DFT results

Ba2V2O7 (P-1) / HSE06 / computed band gap 4.47 eV
CsMgPdCl6 (C2, no. 5) / r2SCAN+rVV10 / net magnetic moment 0.11 μB per atom
LaIrAuGe2 (P4/nmm) / r2SCAN / electrons per atom (filled shells, Au 5d) 9.6 / band centre from the Fermi level (filled shells, Au 5d) -4.92 eV / electrons per atom (filled shells, Ge 4s) 1.4 / band centre from the Fermi level (filled shells, Ge 4s) -9.01 eV / electrons per atom (filled shells, Ge 4p) 2.8 / band centre from the Fermi level (filled shells, Ge 4p) -3.44 eV
Cs2HgI4 (P21/m, no. 11) / r2SCAN+rVV10 / electron mass (along b) 0.34 m_e / electron mass (at 15° from [101]) 0.62 m_e / electron mass (at 6° from [10−1]) 1.3 m_e
bcc K / r2SCAN / nearest neighbours (K–K) 4.63 Å
CeZnSiH (P3m1) / r2SCAN / nearest neighbours (Zn–H) 1.84 Å / nearest neighbours (Zn–Si) 2.42 Å / nearest neighbours (Ce–H) 2.43 Å
Tl3La2UTe6 (C2/m, no. 12) / r2SCAN+rVV10 / nearest neighbours (U–Te) 3.17 Å / nearest neighbours (La–Te) 3.22 Å / nearest neighbours (Tl–Te) 3.45 Å
LiTlCaO3 (P21/m, no. 11) / r2SCAN shifted to the HSE06 gap / refractive index at 589 nm (at 28° from c) 2.14 / refractive index at 589 nm (along b) 2.15 / refractive index at 589 nm (at 40° from a) 2.30
FrK5F6 (C2/m, no. 12) / HSE06 / computed band gap 7.49 eV
NiIrO4 (Cmmm) / r2SCAN+U / sunlight absorbed by an opaque piece 61 % / daylight through a 10 nm film 34 % / width of hyperbolic range 0.28 eV / mean interband ε2 from 800 to 2500 nm 13
LaIrIn2Bi (P4/mmm, no. 123) / r2SCAN+rVV10 / band centre from the Fermi level (filled shells, Bi 6p) -1.33 eV
Y3Ir8Zn (R3m) / r2SCAN / colour CIELAB (L*) 87 / colour CIELAB (a*) -1 / colour CIELAB (b*) 4 / colour CIELAB (C*) 4